When a random alloy of ScPd2Sn0.75Al0.25 (Fm-3m) is calculated with r2SCAN meta-GGA, the mean Pd–Sn NN distance is 2.85 Å and the mean Pd–Al NN distance is 2.70 Å. When a random alloy of Al0.867Mn0.133Sb (F-43m) is calculated with r2SCAN+rVV10, the mean Al–Sb NN distance is 2.67 Å and the mean Mn–Sb NN distance is 2.68 Å. We ran r2SCAN meta-GGA on a random alloy of AlxMn1−xAs (x = 0.867) (F-43m) and found that its mean Al–As NN distance is 2.46 Å and its mean Mn–As NN distance is 2.48 Å. We ran r2SCAN meta-GGA on a random alloy of LiNbxTa1−xO3 (x = 0.875) (R3c) and found that its mean Nb–O NN distance is 2.01 Å and its mean Ta–O NN distance is 2.00 Å. When a random alloy of Sc(NixPd1−x)2Sn (x = 0.75) (Fm-3m) is calculated with r2SCAN meta-GGA, the mean Sc–Ni NN distance is 2.72 Å, the mean Sc–Pd NN distance is 2.76 Å, the mean Ni–Sn NN distance is 2.71 Å and the mean Pd–Sn NN distance is 2.78 Å. We ran r2SCAN meta-GGA on a random alloy of Zr5Pt0.75Ir2.25 (P6_3/mcm) and found that its mean Zr–Pt NN distance is 2.90 Å, its mean Zr–Ir NN distance is 2.87 Å, its average NN distance d(Pt–Pt) is 3.18 Å, its mean Pt–Ir NN distance is 3.22 Å and its average NN distance d(Ir–Ir) is 3.22 Å. When a random alloy of ZnxMn1−xS (x = 0.25) (F-43m) is calculated with r2SCAN meta-GGA, the mean Zn–S NN distance is 2.35 Å and the mean Mn–S NN distance is 2.40 Å. We ran r2SCAN meta-GGA on a random alloy of ZnGexSi1−xP2 (x = 0.125) (I-42d) and found that its mean Ge–P NN distance is 2.32 Å and its mean Si–P NN distance is 2.26 Å. We ran r2SCAN meta-GGA on a random alloy of SrW0.75Mo0.25O4 (I41/a) and found that its mean W–O NN distance is 1.79 Å and its mean Mo–O NN distance is 1.77 Å. We ran r2SCAN meta-GGA on a random alloy of RhAl1−xMnx (x = 0.25) (Pm-3m) and found that its mean Rh–Al NN distance is 2.58 Å and its mean Rh–Mn NN distance is 2.62 Å. We ran r2SCAN meta-GGA on a random alloy of LaAuGe0.25Sn0.75 (P63mc) and found that its mean Au–Ge NN distance is 2.67 Å and its mean Au–Sn NN distance is 2.79 Å. We ran r2SCAN meta-GGA on a random alloy of Cu2Zn0.75Mn0.25SiSe4 (Pmn2_1) and found that its mean Zn–Se NN distance is 2.48 Å and its mean Mn–Se NN distance is 2.54 Å.